First-principles data

Crystal  Space group  Case  Theory  Cell volume per atom [Å³/atom]
ZrCr<sub>3</sub>N<sub>4</sub>  Cmmm  at 6 GPa  DFT-PBE  9.6